triclinic CuPt6S14 in P-1, (100) facet by r2SCAN → specific surface energy 0.04 J/m²
monoclinic ZrTeSe in C2/m, (20-1) facet by r2SCAN+rVV10 → specific surface energy 0.25 J/m²
orthorhombic LiNb2Se4 in Pnnm, (100) facet by r2SCAN → specific surface energy 0.26 J/m²
orthorhombic Mg2Au in Pnma, (110) facet by r2SCAN → specific surface energy 0.99 J/m²
Li4La3Ge4 in Immm, (001) surface by PBE → specific surface energy 0.96 J/m²
hexagonal CsPt2Zn in P6_3/mmc, (0001) facet, alternate slab termination by PBE → specific surface energy 0.47 J/m²
cubic thorium(II) oxide in Fm-3m, (100) facet by PBE → specific surface energy 1.13 J/m²
Ba2AuGe in Imma, (001) surface by PBE → specific surface energy 0.26 J/m²
Pd3Pb in Pm-3m, (111) surface by PBE → specific surface energy 0.97 J/m²
orthorhombic stannic fluoride in Fdd2, (111) facet by r2SCAN+rVV10 → specific surface energy 0.39 J/m²
RuH in Fm-3m, (111) surface, another cut by r2SCAN+rVV10 → specific surface energy 2.21 J/m²
tetragonal CsRhPtPb2 in I-4m2, (001) facet, alternate slab termination by PBE → specific surface energy 0.35 J/m²
tetragonal BaPt3Al4 in P4/mmm, (102) facet by r2SCAN → specific surface energy 0.99 J/m²
Ca2Ir2I in P-6m2, (0001) surface by r2SCAN → specific surface energy 0.30 J/m²
PaC in P4/mmm, (001) surface by r2SCAN+rVV10 → specific surface energy 0.24 J/m²
cubic TiRh3H in Pm-3m, (100) facet by r2SCAN+rVV10 → specific surface energy 2.78 J/m²
LiCd2InTe4 in I-42m, (101) surface by r2SCAN+rVV10 → specific surface energy 0.45 J/m²
hexagonal Li2Pt in P6/mmm, (20-21) facet by PBE → specific surface energy 0.90 J/m²
orthorhombic CaScSi in Pnma, (101) facet by r2SCAN → specific surface energy 0.86 J/m²
LaDySi in Pnma, (100) surface by r2SCAN → specific surface energy 1.06 J/m²
cubic Sc3BBi in Pm-3m, (310) facet by r2SCAN+rVV10 → specific surface energy 1.56 J/m²
LaScSi in P4/nmm, (001) surface by r2SCAN → specific surface energy 0.70 J/m²
hexagonal LiPt in P-6m2, (10-10) facet by r2SCAN → specific surface energy 1.38 J/m²
CsYNi4As4 in P4/nmm, (001) surface, no spin by r2SCAN → specific surface energy 0.33 J/m²